Computed values

formula  symmetry  system  experiment  functional  remark  result
VAu6Ag  P4/mmm  neutral Au-on-V antisite, 32-atom cell  -  r2SCAN meta-GGA  -  N(E) within ~0.4 eV of E_F 0.472 states/eV per atom; degree of spin polarisation around E_F 7.57 %; cell spin magnetic moment 3.39 μB; maximum local spin moment 2.718 μB
Rb2SnZn2Te4(010)  C2/m, #12  6.7 Å thin film  -  HSE06 hybrid DFT  -  calculated lowest direct bandgap 1.767 eV
HfTiAsP  P-3m1  (11-20) surface, 9.0 Å film  -  DFT (PBEsol)  -  N(E) within ~0.2 eV of E_F 0.582 states/eV per atom
Sc5GeTe4(100)  I4/m, #87  18.2 Å thin film  -  HSE03  doubtful: it includes the strain energy of another functional's geometry  specific surface energy 0.8 J/m^2
SrRh6SbAs3  P-6m2, #187  neutral interstitial strontium, simulation box of 33 atoms  -  DFT-LDA  -  N(E) within ~0.4 eV of E_F 0.485 states/eV per atom
MgCd3Se3Te  P3m1, #156  -  -  DFT (PBEsol)  -  reciprocal of the direction-averaged inverse hole effective mass 0.218 m₀; Voigt–Reuss–Hill shear modulus 14.04 GPa; Young's modulus (Voigt–Reuss–Hill average) 38.29 GPa; C11 67.84 GPa; C12 39.87 GPa
SrScSb  I4/mmm, #139  scandium-site hafnium, 1 out of 10  -  optB86b-vdW  -  N(E) within ~0.4 eV of E_F 1.109 states/eV per atom
CdInPSe  R3m, #160  -  -  evGW0@r2SCAN  -  calculated band gap E_g 1.4 eV
Sc6ZnSb2  P-62m  neutral Sb vacancy, 27-atom cell  -  DFT (PBEsol)  -  N(E) within ~0.4 eV of E_F 1.396 states/eV per atom
BaMgAu  P-6m2, #187  neutral gold antisite on the magnesium site, 24-atom supercell, referenced to the pure elements  -  DFT-LDA  doubtful: it includes the strain energy of another functional's geometry  formation energy E_f -0.5 eV
Ti2W3C2N3  P3m1, #156  neutral nitrogen vacancy (site 3 of 3), 40-atom supercell, referenced to the pure elements  -  MACE-MPA-0 (machine-learned potential)  -  formation energy E_f 2.8 eV
AmOCl  P4/nmm  (100) surface, 9.9 Å film  -  HSEsol  doubtful: it includes the strain energy of another functional's geometry  specific surface energy 0.8 J/m^2
Ag2HgO4  I41/a, #88  silver-site cadmium, 1 out of 8  -  rVV10  doubtful  calculated widest DOS gap near the Fermi level E_F 0.524 eV
orthorhombic CuGeO3  -  -  -  DFT-LDA  not the ground state  net magnetization 0.0 μ_B/atom
ErNi3Si2  P6/mmm, #191  -  -  HSE06 hybrid DFT  doubtful: the cells may be in different spin or electronic states, so their differences needn't come from the stated change  N(E) within ~0.4 eV of E_F 0.683 states/eV per atom
Ga2Al2P3As  P1, #1  neutral gallium antisite on the phosphorus site (site 6 of 6), simulation box of 32 atoms  -  r2SCAN meta-GGA  -  average outward displacement of the defect's nearest neighbors 0.105 Å; maximum host-atom displacement 0.142 Å
TaNb11  -  (001) slab, approximately 15 Å thick, with Cr on the outermost Nb sites  -  HSEsol  -  N(E) within ~0.2 eV of E_F 0.874 states/eV per atom; degree of spin polarisation around E_F 6.31 %; maximum local spin moment 3.441 μB
Fe2RhPd  P4/mmm, #123  neutral palladium vacancy, simulation box of 32 atoms  -  HSE06 hybrid DFT  -  maximum local spin moment 3.716 μB
ZrTaV2Ge2  P4mm, #99  neutral tantalum antisite on the vanadium site, 24-atom supercell, referenced to the pure elements  -  HSE06 hybrid DFT  doubtful: it includes the strain energy of another functional's geometry  formation energy E_f 0.3 eV
V3Al  Pm-3n, #223  aluminum-site arsenic, 1 out of 8  -  HSE06 hybrid DFT  doubtful: the cells may be in different spin or electronic states, so their differences needn't come from the stated change  N(E) within ~0.4 eV of E_F 0.664 states/eV per atom; degree of spin polarisation around E_F -30.48 %; cell spin magnetic moment 13.78 μB; maximum local spin moment 1.044 μB
scheelite LaNbO4  -  -  LaNbO4 (C2/c): bulk modulus = 111 GPa  SevenNet-l3i5 (machine-learned potential)  doubtful: the cell is unstable against strain in DFT  K_0 106 GPa
BaCuAs  I41md  (110) surface, 4.7 Å film  -  HSE06 hybrid DFT  -  CBM depth below vacuum 2.5 eV
TiTa4NbC6  Pmm2, #25  -  -  r2SCAN meta-GGA  -  lattice parameter along the a axis 3.143 Å; cell parameter along the b axis 4.450 Å; cell parameter along the c axis 9.423 Å
Pb2SeTe  C2/m, #12  neutral selenium vacancy (site 2 of 2), simulation box of 36 atoms  -  r2SCAN meta-GGA  -  average outward displacement of the defect's nearest neighbors -0.035 Å; maximum host-atom displacement 0.067 Å